First-principles data

Crystal  Symmetry  Functional  Result
HfTi5C6  C2/m  r2SCAN  volume per atom 10.6 A^3/atom
monoclinic Ag2HgSiTe2S2  C2  r²SCAN+rVV10  volume per atom 25.8 A^3/atom
cubic Zr6Tl2O  Fm-3m  HSE06  calculated E_gap 0.16 eV
triclinic TaNbTe4  P1  r²SCAN+D4  shear modulus 24 GPa; Young's modulus (Y) 59 GPa